Simulation summary

| crystal | case | theory | remark | result |
|---|---|---|---|---|
| amorphous InGaZnO4 (cooled at 3 K/ps) | Ga atom (bonded to 5 O; 2.83 Å from the defect) at interstitial H (charge -1; as a hydroxyl; nearest metals In at 2.3 Å, Ga at 2.5 Å, In at 2.5 Å, Ga at 2.8 Å and Zn at 3.0 Å) | DFT (r2SCAN) | not checked against measurements; a learned potential made the glass; metals trap two of the electrons, and in HSE06 such forms are almost never as stable as charge +1; without the cell's charged background, about 0.2 eV higher per unit of positive charge; with the core hole its sign may differ | initial-state Ga 1s binding-energy shift (relative to its element's mean in the defect-free film) 0.29 eV; initial-state Ga 1s binding-energy shift (relative to the same atom without the defect) 0.13 eV |
| Si(100)-(2×1) with two H per dimer, one on each dimer atom | reaction HfCpCl3 → Hf(C5H5)Cl2* + Cl* (opening one of the surface's Si-Si bonds; HfCpCl3 = trichloro(cyclopentadienyl)hafnium), 1.18 nm² cell, gas at 10 Pa | transition-state theory on r²SCAN+rVV10 | this method missed its lab check on sticking probabilities; the product can fall back, so it assumes a further step that takes 1 s; with estimated vibrations | log10 of the net rate per site in s⁻¹, ignoring competing reactions (150 °C) -21.8; log10 of the net rate per site in s⁻¹, ignoring competing reactions (250 °C) -20.5; log10 of the net rate per site in s⁻¹, ignoring competing reactions (350 °C) -19.6; log10 of the net rate per site in s⁻¹, ignoring competing reactions (450 °C) -18.9 |
| aniline adsorbed on amorphous SiO2 with 4.1 F per nm² | coverage 0.69 per nm², intact | HSE06-D3//r²SCAN+rVV10 | not checked against measurements; one small patch, and a learned potential made the glass; the surface is metastable, as it has a lower form | adsorption energy (negative if bound) -0.78 eV |
| CH2N adsorbed on Ru(0001) | - | rev-vdW-DF2 | - | shortest bond from adsorbate C to surface Ru 2.21 Å; shortest bond from adsorbate N to surface Ru 2.01 Å; C-H bond length within the adsorbate 1.09 Å; C-N bond length within the adsorbate 1.37 Å |
| N on O's site in amorphous In-Ga oxide (In:Ga = 3:1) | at an O site originally bonded to Ga at 1.84 Å, Ga at 1.98 Å, In at 2.24 Å, In at 2.43 Å | HSE06 (relaxed in HSE06) | a learned potential made the glass; not checked against measurements, and a related check on crystals missed; one site in one model | transition level below conduction band (+1/0) 0.03 eV; transition level below conduction band (0/-1) 0.59 eV; transition level above valence band (+1/-1) 2.03 eV; transition level above valence band (+1/0) 2.31 eV; transition level above valence band (0/-1) 1.75 eV |
| hydroxylated m-HfO2(-111) with terminal and bridging OH coverages of 2.3 and 2.3 nm⁻² | intact adsorbed H2O, coverage 0.76 per nm² | r²SCAN on r²SCAN+rVV10 geometries | - | shift of the vacuum level by the adsorbate (relative to the adsorbate-free surface) -0.17 eV |
| bare Mo(110) | surface Mo atom (bonded to 10 Mo, and to N of the adsorbate; 0.1 Å above the adsorbate-free surface's top heavy atom; one of 2 alike) beside intact adsorbed N2H4, coverage 0.89 per nm² | r²SCAN+rVV10 | - | shortest bond length Mo-Mo 2.67 Å; longest bond length Mo-Mo 3.19 Å; bond length Mo-N (to the adsorbate) 2.29 Å |
| atomic I adlayer on Al/Ni-terminated NiAl(110) | 0.94 nm² cell | r²SCAN+rVV10//rev-vdW-DF2 | not checked against measurements | mean formation energy per adsorbate (1.1 per nm², against I2(g)) -1.85 eV; mean formation energy per adsorbate (2.1 per nm², against I2(g)) -1.87 eV; mean formation energy per adsorbate (3.2 per nm², against I2(g)) -1.88 eV; mean formation energy per adsorbate (4.3 per nm², against I2(g)) -1.89 eV; mean formation energy per adsorbate (5.3 per nm², against I2(g)) -1.78 eV; mean formation energy per adsorbate (6.4 per nm², against I2(g)) -1.74 eV |